DFT results

TASK run on an O vacancy with added S near the interface of amorphous HfO2 on amorphous SiO2, 0.3 Å into the amorphous HfO2 from interface 1 (remark: one site in one model; a metastable level in HSE06; includes a wider rearrangement of the stack; the same calculation in HSE06 missed its lab check) finished: (+2/+1) charge transition level above the a-HfO2 VBM = 1.66 eV